According to HISS+SOC, a sheet of AgAuCl4 in C2/c (1 layer) has a calculated energy band gap of 3.09 eV.
According to PET-MAD-S 1.6 (machine-learned potential), Au8In in C2/m, monoclinic has a heat of formation of -0.05 eV/atom.
At the TASK level, Ca2Al3(100) in Fdd2, orthorhombic (film 5.1 angstroms in thickness) shows a work function φ of 2.20 eV.
At the r2SCAN level, Te-site Se (site 1 of 2) in CdZn5S4Te2 in P3m1, trigonal (1-in-8 replacement) shows a length of lattice vector a of 4.026 Å, a lattice constant c of 19.84 Å, a doped-site bond distance d_avg, averaged over the 4 nearest neighbours of 2.450 Å and a lattice volume change on a per-atom basis of -1.029 %.
According to r²SCAN+D3(BJ), a sheet of Mo3Re2S10 in Cm (1 layer) has a heat of formation of -0.74 eV/atom.
According to r2SCAN, Fr2Pd3Te4(110) in Fmmm, orthorhombic (film 6.0 angstroms in thickness) has a nearest-neighbor distance averaged over all atoms of 2.874 Å, a z_max − z_min of the slab's atomic positions of 4.431 Å and a minimum nearest-neighbour distance of 2.509 Å.
At the r2SCAN level, Ti2CrAg in P4/mmm, tetragonal shows a near-Fermi-level density of states (DOS, window half-width ≈ 0.2 eV) of 0.869 states/eV per atom and an average Fermi velocity of 3.083 10⁵ m/s.
At the r2SCAN level, S substituting for Te (5-fold site) in a sheet of InSbTe2 (1 in 16) (remark: doubtful: it includes the strain energy of another functional's geometry) shows a substitution energy E_sub of -0.23 eV.
According to SevenNet-0 (machine-learned potential), a neutral Al vacancy (4-fold site) in Sr2Zn4InAl3 in P-4m2 (30-atom cell, from the pure elements) has an E_form of 0.55 eV.
According to r2SCAN, TaVFe in P4/nbm, tetragonal has a heat of formation of 0.15 eV/atom.
At the MS-PBEl level, a neutral P-on-Sb antisite (next to 3 Al and 1 Ga) in GaAl2PSb2 in P3m1 (54-atom cell, from the pure elements) (remark: doubtful: it includes the strain energy of another functional's geometry) shows an E_form of -0.96 eV.
According to HSE06, Sr4SbTe2Cl(100) in I4/mmm, tetragonal (film 16.3 angstroms in thickness) has a nearest-neighbor distance averaged over all atoms of 3.218 Å, a z_max − z_min of the slab's atomic positions of 13.52 Å and a minimum nearest-neighbour distance of 3.101 Å.
At the HSE06 level, the (001) surface of ScAgTe2 in P-421m (18.2 Å film) shows an E_vac − E_CBM of 4.03 eV.
According to PBEsol, the (100) surface of FrLiPo in P4/nmm (15.4 Å film) has an IP of 3.76 eV.
According to PBEsol, the (10-10) surface of Ni3Cu5In4 in P-3m1 (3.7 Å film) has a work function φ of 4.23 eV.
According to r2SCAN, a neutral Ag-site vacancy (next to 6 Ag and 8 Sc) in Sc3CoAg2 in Cmmm, orthorhombic (calculated in a cell of 36 atoms) has a near-Fermi-level density of states (DOS, window half-width ≈ 0.4 eV) of 0.747 states/eV per atom.
At the vdW-DF2 level, F-site O (3-fold site) in orthorhombic potassium trifluoromanganate in Pnma, orthorhombic (8.33% O doping) (remark: not the ground state) shows a net magnetic moment of the simulation cell (spin only) of 19 μ_B and a largest local spin magnetic moment μ_spin of 4.524 μ_B.
At the SCAN+rVV10 level, CuIrS2 in C2/m, monoclinic (remark: doubtful: it includes the strain energy of another functional's geometry) shows a heat of formation of -0.35 eV/atom.
Experimentally, MoTe2 (P63/mmc) has an ionisation energy of 4.9 eV ((0001) face, photoemission). According to HSE06, a sheet of MoTe2 in P-6m2 (1 layer) has an IP of 5.17 eV.
According to optB88-vdW, Ti2AlC MAX phase has a near-Fermi-level density of states (DOS, window half-width ≈ 0.4 eV) of 0.409 states/eV per atom.
According to HSE12s, Co2Pd2Ni(11-20) in R3m, rhombohedral (film 7.8 angstroms in thickness) (remark: doubtful: the run may have ended in a false, metastable or unconverged electronic or spin state) has a work function φ of 4.42 eV.
According to r²SCAN+SOC, Al-site Si in beta1-Cu3Al (1-in-8 replacement) has a near-Fermi-level density of states (DOS, window half-width ≈ 0.4 eV) of 0.264 states/eV per atom.
According to HSE06, a neutral Nb-site vacancy (next to 4 C) in Nb3AlC2N2 in P3m1, trigonal (calculated in a cell of 32 atoms) has a near-Fermi-level density of states (DOS, window half-width ≈ 0.4 eV) of 0.300 states/eV per atom.
According to PBEsol, a neutral Zn-site vacancy (site 4 of 5) in CdZn5S6 in Cm, monoclinic (vs. pure elements, 24 atoms/cell) (remark: doubtful) has an E_form of 4.10 eV.
According to optB88-vdW, La2Rh2Pd(101) in P4/mbm, tetragonal (film 3.4 angstroms in thickness) has a near-Fermi-level density of states (DOS, window half-width ≈ 0.2 eV) of 0.466 states/eV per atom.
At the r2SCAN level, neutral antisite As on the B sublattice (site 2 of 4) in Ga2B4As3Sb3 in P3m1, trigonal (calculated in a cell of 36 atoms) (remark: doubtful) shows a net magnetic moment of the simulation cell (spin only) of 0.372 μ_B and a largest local spin magnetic moment μ_spin of 0.024 μ_B.
According to HSE06, a neutral Ga vacancy (site 2 of 3) in La2Ir3AgGa4 in P-4m2 (30-atom cell, from the pure elements) (remark: doubtful: it includes the strain energy of another functional's geometry) has an E_form of 2.22 eV.
According to PET-OMat-S (machine-learned potential), neutral antisite Nb on the Li sublattice (site 1 of 3) in Li5NbO5 in C2/c, monoclinic (vs. pure elements, 44 atoms/cell) has an E_form of 3.46 eV.
At the BEEF-vdW level, O-site Ge (next to 1 Sn) in Ruddlesden-Popper dibarium stannate (1-in-20 replacement) (remark: doubtful: it includes the strain energy of another functional's geometry) shows a substitution energy E_sub of 7.08 eV.
According to N12, a neutral Te-on-Se antisite (site 1 of 2) in PtSeTe in P-3m1 (36-atom cell) has a near-Fermi-level density of states (DOS, window half-width ≈ 0.4 eV) of 0.368 states/eV per atom.
According to r2SCAN, Y2Mg3SiGe in P-1, triclinic has an average volume per atom of 22.3 A^3/atom.
At the PBEsol level, Zn2CdTe3(100) in Cmc21, orthorhombic (film 6.6 angstroms in thickness) shows an E_vac − E_CBM of 3.51 eV.